We ran PBEsol on hexagonal PdVS2 [P-6m2, hexagonal] and found that its lowest optical-branch frequency at the BZ center (negative for an imaginary mode) is 105.3 1/cm, its c-axis ρe-ph at 300 K is 58.73 micro-ohm cm, its λe-ph is 0.428 and its mean free path of electrons at 300 K is 6.287 nm.